Computed values

RbEu(SO<sub>4</sub>)<sub>2</sub> in C2/c, No. 15, at 300 K by r2SCAN => frequency below which heat is carried in 100 nm grains (50%) 44 cm-1, frequency below which heat is carried in 100 nm grains (90%) 170 cm-1
BaSiN<sub>2</sub> in Cmce, No. 64, at 300 K by r2SCAN => frequency below which heat is carried in 100 nm grains (50%) 115 cm-1, frequency below which heat is carried in 100 nm grains (90%) 480 cm-1
NaAuO<sub>2</sub> in Cmcm, No. 63, at 300 K by r2SCAN => frequency below which heat is carried in 100 nm grains (50%) 85 cm-1, frequency below which heat is carried in 100 nm grains (90%) 247 cm-1
SrAl<sub>2</sub>As<sub>2</sub>O<sub>7</sub> in R32, No. 155, at 600 K by r2SCAN => frequency below which heat is carried in 100 nm grains (50%) 67 cm-1, frequency below which heat is carried in 100 nm grains (90%) 280 cm-1
ZnTa<sub>2</sub>O<sub>6</sub> in P321, No. 150, at 300 K by r2SCAN => frequency below which heat is carried in 100 nm grains (50%) 70 cm-1, frequency below which heat is carried in 100 nm grains (90%) 236 cm-1
AgZn<sub>2</sub>GaS<sub>4</sub> in I-42m, No. 121, at 600 K by r2SCAN => frequency below which heat is carried in 100 nm grains (50%) 46 cm-1, frequency below which heat is carried in 100 nm grains (90%) 130 cm-1
Al2MoO6 in P42/mnm, at 300 K by r2SCAN => frequency below which heat is carried in 100 nm grains (50%) 134 cm-1, frequency below which heat is carried in 100 nm grains (90%) 337 cm-1
CaI<sub>2</sub> in P-3m1, No. 164, at 300 K by r2SCAN+rVV10 => frequency below which heat is carried in 100 nm grains (50%) 42 cm-1, frequency below which heat is carried in 100 nm grains (90%) 90 cm-1
LaGaIrO<sub>6</sub> in P-31c, No. 163, at 600 K by r2SCAN => frequency below which heat is carried in 100 nm grains (50%) 60 cm-1, frequency below which heat is carried in 100 nm grains (90%) 208 cm-1
6H-Ba<sub>3</sub>ZnSb<sub>2</sub>O<sub>9</sub>, at 600 K by r2SCAN => frequency below which heat is carried in 100 nm grains (50%) 81 cm-1, frequency below which heat is carried in 100 nm grains (90%) 429 cm-1
Sr2CaSe3 in Immm, at 300 K by r2SCAN+rVV10 => frequency below which heat is carried in 100 nm grains (50%) 82 cm-1, frequency below which heat is carried in 100 nm grains (90%) 130 cm-1
β′-LiNiPO<sub>4</sub>, at 600 K by r2SCAN+U => frequency below which heat is carried in 100 nm grains (50%) 113 cm-1, frequency below which heat is carried in 100 nm grains (90%) 302 cm-1
CaZn<sub>2</sub>Sb<sub>2</sub> in P-3m1, No. 164, at 300 K by r2SCAN+rVV10 => frequency below which heat is carried in 100 nm grains (50%) 46 cm-1, frequency below which heat is carried in 100 nm grains (90%) 124 cm-1
CdZnCo2F8 in Cmmm, at 300 K by r2SCAN+U => frequency below which heat is carried in 100 nm grains (50%) 82 cm-1, frequency below which heat is carried in 100 nm grains (90%) 221 cm-1
TaMnCoGa in F-43m, No. 216, at 600 K by r2SCAN => frequency below which heat is carried in 100 nm grains (50%) 107 cm-1, frequency below which heat is carried in 100 nm grains (90%) 210 cm-1
Co2PtS4 in Fd-3m, at 300 K by r2SCAN => frequency below which heat is carried in 100 nm grains (50%) 71 cm-1, frequency below which heat is carried in 100 nm grains (90%) 219 cm-1
MnPdO<sub>4</sub> in C2/m, No. 12, at 600 K by r2SCAN+U+rVV10 => frequency below which heat is carried in 100 nm grains (50%) 159 cm-1, frequency below which heat is carried in 100 nm grains (90%) 309 cm-1
SrZnB<sub>2</sub>O<sub>5</sub> in C2, No. 5, at 300 K by r2SCAN => frequency below which heat is carried in 100 nm grains (50%) 57 cm-1, frequency below which heat is carried in 100 nm grains (90%) 152 cm-1
Ba<sub>3</sub>Sb<sub>2</sub> in P-3m1, No. 164, at 300 K by r2SCAN+rVV10 => frequency below which heat is carried in 100 nm grains (50%) 38 cm-1, frequency below which heat is carried in 100 nm grains (90%) 93 cm-1
SrCa<sub>2</sub>As<sub>2</sub> in P-3m1, No. 164, at 300 K by r2SCAN+rVV10 => frequency below which heat is carried in 100 nm grains (50%) 68 cm-1, frequency below which heat is carried in 100 nm grains (90%) 125 cm-1
BaErCuSe<sub>3</sub> in Cmcm, No. 63, at 600 K by r2SCAN+rVV10 => frequency below which heat is carried in 100 nm grains (50%) 46 cm-1, frequency below which heat is carried in 100 nm grains (90%) 109 cm-1
ordered Ga<sub>0.8</sub>Al<sub>0.2</sub>Sb in R3m, No. 160, at 600 K by r2SCAN+rVV10 => frequency below which heat is carried in 100 nm grains (50%) 56 cm-1, frequency below which heat is carried in 100 nm grains (90%) 109 cm-1
MgCr<sub>5</sub>Se<sub>8</sub> in F-43m, No. 216, at 600 K by r2SCAN => frequency below which heat is carried in 100 nm grains (50%) 48 cm-1, frequency below which heat is carried in 100 nm grains (90%) 119 cm-1
EuIr<sub>2</sub>P<sub>2</sub> in P3<sub>2</sub>21, No. 154, at 300 K by r2SCAN => frequency below which heat is carried in 100 nm grains (50%) 58 cm-1, frequency below which heat is carried in 100 nm grains (90%) 116 cm-1
Mg2Ni3O8 in C2/m, at 600 K by r2SCAN+U => frequency below which heat is carried in 100 nm grains (50%) 126 cm-1, frequency below which heat is carried in 100 nm grains (90%) 287 cm-1
Si<sub>2</sub>Te<sub>3</sub> in P-31m, No. 162, at 600 K by r2SCAN+rVV10 => frequency below which heat is carried in 100 nm grains (50%) 39 cm-1, frequency below which heat is carried in 100 nm grains (90%) 68 cm-1
Nd3AgSiS7 in P63, at 300 K by r2SCAN => frequency below which heat is carried in 100 nm grains (50%) 50 cm-1, frequency below which heat is carried in 100 nm grains (90%) 104 cm-1
NaGeSbO<sub>5</sub> in C2/c, No. 15, at 600 K by r2SCAN => frequency below which heat is carried in 100 nm grains (50%) 86 cm-1, frequency below which heat is carried in 100 nm grains (90%) 403 cm-1
K2CN2 in C2/m, at 300 K by r2SCAN => frequency below which heat is carried in 100 nm grains (50%) 83 cm-1, frequency below which heat is carried in 100 nm grains (90%) 143 cm-1
Ca<sub>2</sub>PF in Pmmn, No. 59, at 600 K by r2SCAN => frequency below which heat is carried in 100 nm grains (50%) 108 cm-1, frequency below which heat is carried in 100 nm grains (90%) 233 cm-1
BaYCuSe<sub>3</sub> in Cmcm, No. 63, at 300 K by r2SCAN+rVV10 => frequency below which heat is carried in 100 nm grains (50%) 54 cm-1, frequency below which heat is carried in 100 nm grains (90%) 134 cm-1
LaCo<sub>3</sub>O<sub>6</sub> in C2/m, No. 12, at 600 K by r2SCAN+U => frequency below which heat is carried in 100 nm grains (50%) 222 cm-1, frequency below which heat is carried in 100 nm grains (90%) 364 cm-1